non-crystalline InGaZnO₄, O atom (neighbours Ga at 1.87 Å (which has 4 O), In at 2.07 Å (5 O), In at 2.13 Å (4 O); 3.26 Å from the defect) at an O vacancy (charge 0; the missing O was bonded to 2 In and 1 Ga; nearest metals In at 1.9 Å, In at 1.9 Å, Ga at 3.0 Å, In at 3.1 Å and Ga at 3.5 Å), 1 eV broadening, energy scale calibrated to ZnO's measured peak by r2SCAN with a full core hole (remark: not checked against measurements; a learned potential made the glass) => O K-edge absorption cross section at the 1st of 3 peaks 0.82 Mb, oxygen K-edge photoabsorption cross section at peak 2 of 3 0.64 Mb, σ_abs at the 3rd of 3 O K-edge peaks 0.55 Mb